Formula & Case & Theory & Remark & Transition-state energy (relative to the separated reactants) [eV] & Shift of the transition-state energy by the inhibitor (inhibited less uninhibited surface, each at its best site) [eV] \\
\hline
bare (110) face of tungsten & reaction HfCl4 → HfCl3* + Cl* at a full inhibitor layer of butylphosphonic acid (bound by BuPO3H2 → PC4H10O3* + ½ H2; 5.4 per nm²), 1.48 nm² of surface per supercell & optB88-vdW//r²SCAN+rVV10 & not checked against measurements; the inhibitors move aside, over an unknown barrier; the top may be a constrained point on the way into the layer & 1.39 & 3.84 \\